Calculations on Si_{Hf} in HZO (HfZrO₄) [Pc] (polar orthorhombic phase, Hf and Zr in alternate (001) planes, charge 0) with DFT-r2SCAN (remark: such values missed their lab check) yield an initial-state O 1s core-level binding energy shift relative to the pristine crystal for an atom 3.4 Å from the defect center of 0.02 eV.
With DFT-r2SCAN, we obtain for the Li_{Zn}–V_{O} center in zinc oxide (ZnO) (charge -1) (remark: such values missed their lab check) an O 1s binding-energy shift from the defect-free crystal in the initial-state approximation (average of 3 atoms 2.4 Å from the defect center) of -0.99 eV, an initial-state O 1s core-level binding energy shift relative to the pristine crystal for an atom 3.0 Å from the defect center of -0.40 eV, an O 1s binding-energy shift from the defect-free crystal in the initial-state approximation (average of 4 atoms 3.3 Å from the defect center) of -0.38 eV and an initial-state O 1s core-level binding energy shift relative to the pristine crystal for an atom 4.2 Å from the defect center of -0.45 eV.
With DFT-r2SCAN, we obtain for Au_{Ga} in IGZO (InGaZnO₄) [P2/m] (Ga and Zn ordered in rows, charge 0) (remark: such values missed their lab check) an initial-state O 1s core-level binding energy shift relative to the pristine crystal for an atom 4.3 Å from the defect center of -0.29 eV.
Calculations on Si on Hf's site next to Sn on Hf's site in monoclinic HfO2 [P21/c] (charge -2) with DFT-r2SCAN (remark: such values missed their lab check) yield an initial-state ΔEB(O 1s) w.r.t. perfect crystal (one atom at r = 3.0 Å from defect center, higher-valued of 2 site types at this r) of 0.12 eV, an initial-state O 1s core-level binding energy shift relative to the pristine crystal for an atom 3.1 Å from the defect center of -0.66 eV, an initial-state O 1s core-level binding energy shift relative to the pristine crystal for an atom 3.7 Å from the defect center of -0.78 eV, an O 1s binding energy shift from the defect-free crystal in the initial-state approximation, for one atom 3.8 Å from the defect centre (lower value of 2 site types at this distance) of -1.38 eV, an initial-state ΔEB(O 1s) w.r.t. perfect crystal (one atom at r = 3.8 Å from defect center, higher-valued of 2 site types at this r) of -0.18 eV and an initial-state O 1s core-level binding energy shift relative to the pristine crystal for an atom 3.9 Å from the defect center of -0.30 eV.
Calculations on the C_{O}–F_{O} center in bixbyite indium(III) oxide [Ia3̄] (charge -1) with DFT-r2SCAN (remark: such values missed their lab check) yield an initial-state O 1s core-level binding energy shift relative to the pristine crystal for an atom 4.0 Å from the defect center of -0.09 eV, an initial-state O 1s core-level binding energy shift relative to the pristine crystal for an atom 4.2 Å from the defect center of -0.11 eV, an initial-state O 1s core-level binding energy shift relative to the pristine crystal for an atom 4.4 Å from the defect center of -0.55 eV and an initial-state O 1s core-level binding energy shift relative to the pristine crystal for an atom 4.5 Å from the defect center of -0.52 eV.
With DFT-r2SCAN, we obtain for the Cl_{O}–Cl_{O} center in alpha-aluminum oxide (charge +2) (remark: such values missed their lab check) an initial-state O 1s core-level binding energy shift relative to the pristine crystal for an atom 1.8 Å from the defect center of 0.92 eV, an initial-state O 1s core-level binding energy shift relative to the pristine crystal for an atom 2.2 Å from the defect center of 0.88 eV, an O 1s binding energy shift from the defect-free crystal in the initial-state approximation, for one atom 2.3 Å from the defect centre (lower value of 2 site types at this distance) of -0.43 eV, an initial-state ΔEB(O 1s) w.r.t. perfect crystal (one atom at r = 2.3 Å from defect center, higher-valued of 2 site types at this r) of 0.83 eV, an O 1s binding-energy shift from the defect-free crystal in the initial-state approximation (average of 2 atoms 3.5 Å from the defect center) of 1.33 eV and an initial-state O 1s core-level binding energy shift relative to the pristine crystal for an atom 3.7 Å from the defect center of 1.22 eV.
With DFT-r2SCAN, we obtain for the S_{O}–V_{O} center in alpha-quartz silica [P3₂21] (charge 0) (remark: such values missed their lab check) an initial-state O 1s core-level binding energy shift relative to the pristine crystal for an atom 3.3 Å from the defect center of 0.03 eV, an initial-state O 1s core-level binding energy shift relative to the pristine crystal for an atom 3.8 Å from the defect center of -0.04 eV, an O 1s binding energy shift from the defect-free crystal in the initial-state approximation, for one atom 3.9 Å from the defect centre (lower value of 2 site types at this distance) of -0.10 eV, an initial-state ΔEB(O 1s) w.r.t. perfect crystal (one atom at r = 3.9 Å from defect center, higher-valued of 2 site types at this r) of 0.18 eV, an O 1s binding-energy shift from the defect-free crystal in the initial-state approximation (average of 2 atoms 4.0 Å from the defect center) of 0.01 eV and an initial-state O 1s core-level binding energy shift relative to the pristine crystal for an atom 4.1 Å from the defect center of 0.09 eV.
Calculations on Si_{Zr} in m-zirconium dioxide (charge 0) with DFT-r2SCAN (remark: such values missed their lab check) yield an initial-state O 1s core-level binding energy shift relative to the pristine crystal for an atom 3.5 Å from the defect center of 0.08 eV and an initial-state O 1s core-level binding energy shift relative to the pristine crystal for an atom 3.7 Å from the defect center of 0.14 eV.
Calculations on W_{Ge} in rutile germania [P4₂/mnm] (charge +2) with DFT-r2SCAN (remark: such values missed their lab check) yield an O 1s BE(defective) − BE(pristine), initial state only, 2-atom mean for the lower-valued of 2 kinds of site at 1.9 Å from the defect centre of 1.38 eV, an initial-state O 1s core-level binding energy shift relative to the pristine crystal, averaged over 4 atoms at 1.9 Å from the defect center (higher value of 2 inequivalent site types at that distance) of 1.49 eV, a Ge 2p binding-energy shift from the defect-free crystal in the initial-state approximation (average of 2 atoms 3.0 Å from the defect center) of 0.92 eV, an O 1s binding-energy shift from the defect-free crystal in the initial-state approximation (average of 4 atoms 3.3 Å from the defect center) of 0.58 eV and an O 1s binding-energy shift from the defect-free crystal in the initial-state approximation (average of 3 atoms 3.4 Å from the defect center) of 0.69 eV.
Calculations on Si on Ga's site in β-Ga2O3 [C2/m] (charge +1, on the Ga site with 4 O at 1.84 to 1.87 Å) with DFT-r2SCAN (remark: such values missed their lab check) yield an initial-state O 1s core-level binding energy shift relative to the pristine crystal for an atom 1.6 Å from the defect center of 0.71 eV, an O 1s binding energy shift from the defect-free crystal in the initial-state approximation, for one atom 1.7 Å from the defect centre (lower value of 2 site types at this distance) of 0.40 eV, an initial-state O 1s core-level binding energy shift relative to the pristine crystal, averaged over 2 atoms at 1.7 Å from the defect center (higher value of 2 inequivalent site types at that distance) of 0.87 eV, an O 1s BE(defective) − BE(pristine), initial state only, 2-atom mean for the lower-valued of 2 kinds of site at 3.3 Å from the defect centre of 0.26 eV, an initial-state ΔEB(O 1s) w.r.t. perfect crystal (one atom at r = 3.3 Å from defect center, higher-valued of 2 site types at this r) of 0.33 eV and an initial-state O 1s core-level binding energy shift relative to the pristine crystal for an atom 3.4 Å from the defect center of 0.34 eV.
Calculations on C_{O} in rutile tin dioxide (charge +2) with DFT-r2SCAN (remark: such values missed their lab check) yield an initial-state O 1s core-level binding energy shift relative to the pristine crystal for an atom 3.6 Å from the defect center of 0.64 eV, an initial-state O 1s core-level binding energy shift relative to the pristine crystal for an atom 3.7 Å from the defect center of 0.69 eV, an initial-state O 1s core-level binding energy shift relative to the pristine crystal for an atom 3.8 Å from the defect center of 0.78 eV, an O 1s binding energy shift from the defect-free crystal in the initial-state approximation, for one atom 4.0 Å from the defect centre (lower value of 2 site types at this distance) of 0.66 eV, an initial-state ΔEB(O 1s) w.r.t. perfect crystal (one atom at r = 4.0 Å from defect center, higher-valued of 2 site types at this r) of 1.00 eV and an initial-state O 1s core-level binding energy shift relative to the pristine crystal for an atom 5.3 Å from the defect center of 0.86 eV.
Calculations on the V_{Ti}–Hᵢ center in anatase (titanium dioxide) (charge -3) with DFT-r2SCAN (remark: such values missed their lab check) yield an initial-state O 1s core-level binding energy shift relative to the pristine crystal for an atom 1.4 Å from the defect center of -0.04 eV, an initial-state O 1s core-level binding energy shift relative to the pristine crystal for an atom 1.7 Å from the defect center of -0.49 eV, an O 1s EB(defective) − EB(pristine), initial state only, single atom, 3rd highest value of 3 kinds of site at 2.4 Å from the defect centre of -0.72 eV, an initial-state O 1s core-level binding energy shift relative to the pristine crystal for an atom 2.4 Å from the defect center (2nd highest value among 3 inequivalent site types at that distance) of -0.61 eV, an initial-state ΔEB(O 1s), defective minus perfect crystal, for a single atom 2.4 Å from the defect centre (highest signed value of 3 site types there) of -0.54 eV and an initial-state O 1s core-level binding energy shift relative to the pristine crystal for an atom 2.6 Å from the defect center of -0.51 eV.